{"formula": "shorted capacitor of monoclinic (P21/c) Hf0.5Zr0.5O2 (001) between Ni(001) electrodes", "case": "8 cation planes thick, ordered alloy, clamped to the polar phase's lattice, twofold axis a along the polar phase's long axis, fcc Ni strained to fit the film, abrupt single-domain model", "xc": "RPBE on r²SCAN+rVV10 geometries", "remark": "not checked against measurements", "out-of-plane electric field strength in the film [MV/cm]": 0.0}
{"formula": "a shorted capacitor of polar (Pca21) ZrO2 (001) between Zr-ended ZrB2(0001) electrodes", "case": "8 cation planes thick, AlB2-type ZrB2 strained to fit the film, abrupt single-domain model, polarization counted from cubic fluorite", "xc": "r²SCAN+rVV10", "remark": "not checked against measurements; the film became distorted at an interface", "out-of-plane electric field E_film (negative if opposed to the polarization P) [MV/cm]": -2.3}
{"formula": "a shorted capacitor of wurtzite Al0.67Sc0.33N (0001) between Pd(110) electrodes", "case": "8 cation planes thick, ordered alloy with zigzag chains of the rarer cation, fcc Pd strained to fit the film, abrupt single-domain model", "xc": "LDA on r²SCAN+rVV10 geometries", "remark": "not checked against measurements; the electrode is strained by up to 5.6%; an electrode reconstructed", "out-of-plane electric field E_film (negative if opposed to the polarization P) [MV/cm]": -4.1}
{"formula": "shorted MIM capacitor with a wurtzite Al0.67Sc0.33N(0001) dielectric and Mo(110) electrodes", "case": "8 cation planes thick, ordered alloy with zigzag chains of the rarer cation, bcc Mo strained to fit the film, abrupt single-domain model, with W in place of the metal of the electrode's first plane at its top interface, polarized toward the top interface", "xc": "RPBE on r²SCAN+rVV10 geometries", "remark": "not checked against measurements", "out-of-plane electric field E_film (negative if opposed to the polarization P) [MV/cm]": 2.2}
{"formula": "wurtzite-phase Al0.67Sc0.33N (0001) layer between two grounded Ti-terminated TiN (111) contacts", "case": "N = 8 cation planes, zigzag-chain ordered alloy, rock-salt TiN electrodes strained to the film, abrupt, single domain, Pt monolayer in place of the first-plane electrode metal at the top interface, polarization pointing away from the bottom interface", "xc": "RPBE on r²SCAN+rVV10 geometries", "remark": "not checked against measurements; the electrode is strained by up to 5.6%; an electrode reconstructed", "out-of-plane electric field E_film (negative if opposed to the polarization P) [MV/cm]": 8.6}
{"formula": "short-circuited Ru(0001)/wurtzite Al0.67Sc0.33N(0001)/Ru(0001) capacitor", "case": "8 cation planes thick, ordered alloy with zigzag chains of the rarer cation, hcp Ru strained to fit the film, abrupt single-domain model, with 1/3 N removed for each outermost cation at its top interface, polarized away from the top interface", "xc": "LDA on r²SCAN+rVV10 geometries", "remark": "not checked against measurements", "out-of-plane electric field E_film (negative if opposed to the polarization P) [MV/cm]": 2.3}
{"formula": "ferroelectric Pca2_1 Hf0.5Zr0.5O2(001) film sandwiched between W(110) electrodes under short-circuit conditions", "case": "single-domain ordered alloy film of 8 cation planes, atomically sharp contacts to bcc tungsten strained to match it, P with respect to cubic fluorite, 1/2 additional nitrogen per outermost cation at the upper contact, polarized toward that contact", "xc": "RPBE on r²SCAN+rVV10 geometries", "remark": "not checked against measurements", "out-of-plane electric field E_film (negative if opposed to the polarization P) [MV/cm]": 2.2}
{"formula": "FE PbZr0.5Ti0.5O3 (tetragonal, P4mm, (001) orientation) contacted on both sides by TiC(001) electrodes shorted together", "case": "17 cation planes thick, ending in PbO, ordered alloy, rock-salt TiC strained to fit the film, abrupt single-domain model", "xc": "TASK on r²SCAN+rVV10 geometries", "remark": "not checked against measurements; the electrode is strained by up to 7.7%; a band edge is near the Fermi level in r2SCAN+rVV10, so carriers may spill into the film", "out-of-plane electric field E_film (negative if opposed to the polarization P) [MV/cm]": -5.1}
{"formula": "shorted MIM capacitor with a wurtzite ZnO(0001) dielectric and Ag(111) electrodes", "case": "idealized single-domain stack with sharp interfaces, film of 8 cation planes, its in-plane lattice imposed on cubic close-packed Ag", "xc": "r²SCAN+rVV10", "remark": "not checked against measurements; sensitive to the k-mesh; a band edge is near the Fermi level in r2SCAN+rVV10, so carriers may spill into the film", "out-of-plane electric field E_film (negative if opposed to the polarization P) [MV/cm]": -1.9}
{"formula": "ferroelectric Pca2_1 Hf0.5Zr0.5O2(001) film sandwiched between Mo(110) electrodes under short-circuit conditions", "case": "8 cation planes thick, ordered alloy, bcc Mo strained to fit the film, abrupt single-domain model, polarization counted from cubic fluorite, with 1/2 O removed for each outermost cation at its top interface, polarized toward the top interface", "xc": "RPBE on r²SCAN+rVV10 geometries", "remark": "not checked against measurements", "out-of-plane electric field E_film (negative if opposed to the polarization P) [MV/cm]": -2.5}
{"formula": "ferroelectric Pca2_1 Hf0.5Zr0.5O2(001) film sandwiched between Pt(110) electrodes under short-circuit conditions", "case": "8 cation planes in the ordered alloy film, lattice mismatch taken up by straining the fcc platinum, sharp-interface monodomain model, polarization relative to the cubic fluorite parent", "xc": "PBEsol on r²SCAN+rVV10 geometries", "remark": "not checked against measurements; the electrode is strained by up to 5.7%; an electrode reconstructed", "out-of-plane electric field E_film (negative if opposed to the polarization P) [MV/cm]": 4.6}
{"formula": "RuAl(110)/Pca2_1-Hf0.5Zr0.5O2(001)/RuAl(110) heterostructure under short-circuit boundary conditions", "case": "8 cation planes thick, ordered alloy, CsCl-type RuAl strained to fit the film, abrupt single-domain model, polarization counted from cubic fluorite, with 1/2 O removed and 1/2 N added for each outermost cation at its top interface, polarized away from the top interface", "xc": "TASK on r²SCAN+rVV10 geometries", "remark": "not checked against measurements", "out-of-plane electric field E_film (negative if opposed to the polarization P) [MV/cm]": 0.1}